First-principles data

When a neutral As vacancy (next to 6 Hf) in SrHf3As4 [P63/mmc] (48-atom cell) is calculated with DFT (r2SCAN), the density of states within about 0.4 eV of the Fermi level is 0.317 states/eV per atom.
We ran MACE-MPA-0 (machine-learned potential) on Mg3NiIn3Ge2 [P-62m] and found that its lowest optical phonon at the zone centre (negative if imaginary) is 62.81 cm⁻¹.
When ZrGe (001) [Pnma] (slab thickness = 13.4 Å) is calculated with HSEsol, the work function is 3.76 eV.
When Cu2Sb2SeSTe2 [P2/m] is calculated with PBEsol+D3(BJ), the calculated band gap is 0.21 eV.